## IrO4W (space group Cmmm)
SevenNet-l3i5 (machine-learned potential) results
remark: without LO-TO splitting
maximum zone-center phonon frequency (no LO-TO splitting): 736 1/cm

## Al2NiRu (space group P4/mmm)
SevenNet-0 (machine-learned potential) results
remark: without LO-TO splitting
maximum zone-center phonon frequency (no LO-TO splitting): 394 1/cm

## W2MoSi6 (space group Fmmm)
SevenNet-0 (machine-learned potential) results
remark: without LO-TO splitting
maximum zone-center phonon frequency (no LO-TO splitting): 352 1/cm

## ordered Hg0.5Zn0.5S0.5Se0.5 (space group R3m)
Stillinger-Weber (force field) results
remark: without LO-TO splitting
maximum zone-center phonon frequency (no LO-TO splitting): 408 1/cm

## TiPdSi2 (space group Pmn21)
PET-OMAD-S (machine-learned potential) results
remark: without LO-TO splitting
maximum zone-center phonon frequency (no LO-TO splitting): 393 1/cm

## GePtSiTi (space group Pmn2_1)
PET-OMAD-S (machine-learned potential) results
remark: without LO-TO splitting
maximum zone-center phonon frequency (no LO-TO splitting): 357 1/cm

## Fe2Ru (space group Fmmm)
PET-OMat-S (machine-learned potential) results
remark: without LO-TO splitting
maximum zone-center phonon frequency (no LO-TO splitting): 281 1/cm

## Al2NiRh (space group P4/mmm)
GGA-PBE results
remark: without LO-TO splitting
maximum zone-center phonon frequency (no LO-TO splitting): 384 1/cm

## PbSSnTe (space group R3m)
PET-OMAD-S (machine-learned potential) results
remark: without LO-TO splitting
maximum zone-center phonon frequency (no LO-TO splitting): 166 1/cm

## Pb3S2Se (space group P-3m1)
LDA results
remark: without LO-TO splitting
maximum zone-center phonon frequency (no LO-TO splitting): 233 1/cm

## SnZnSSe (space group R3m)
rev-vdW-DF2 results
remark: without LO-TO splitting
maximum zone-center phonon frequency (no LO-TO splitting): 323 1/cm

## B2FeV (space group Amm2)
GGA-PBE results
remark: without LO-TO splitting
maximum zone-center phonon frequency (no LO-TO splitting): 798 1/cm